Computed values

[one-shot HSE06 on r2SCAN+rVV10 orbitals and geometries] freestanding Hf0.5Zr0.5O2 membrane with (111) faces and 5 cation layers, derived from the monoclinic P21/c polymorph, Hf and Zr in alternate planes, at -1.5% biaxial strain, bare (remark: not checked against measurements; the k-mesh can miss a band edge): ionization potential (IP) at the face with the higher vacuum level = 8.01 eV, IP (surface with the lower vacuum level) = 7.98 eV, depth of the conduction band minimum below the higher of the two surface vacuum levels = 2.49 eV, E_vac − E_CBM on the side where the vacuum level is lower = 2.46 eV, calculated VBM–CBM gap (counting any surface states) = 5.52 eV
[r2SCAN+rVV10] a free-standing (111) film of 8 cation layers cut from monoclinic (P21/c) HfO2, in-plane lattice relaxed, with areas as cut, bare (remark: the same calculation in HSE06 missed its lab check; the k-mesh can miss a band edge): ionization energy from the bulk VBM averaged over both surfaces = 7.38 eV
[one-shot HSE06 on r2SCAN+rVV10 orbitals and geometries] freestanding ZrO2 membrane with (001) faces and 6 cation layers, derived from the monoclinic P21/c polymorph, with 1 NH3 taken up on each face per 27 Å² cell (remark: this method missed its lab check; sensitive to the arrangement of H; the k-mesh can miss a band edge): ionization energy from the bulk VBM averaged over both surfaces = 7.24 eV